| formula | space group | theory | remark | energy of mixing from CaO and CaTe in the Fm-3m structure [meV/atom] |
|---|---|---|---|---|
| Ca2TeO | P4/mmm | PBEsol0 | doubtful: it includes the strain energy of another functional's geometry | 745.1 |
| Ca4TeO3 | Pm-3m | SOGGA | doubtful: the cell and its end members may not have kept one structure | 681.7 |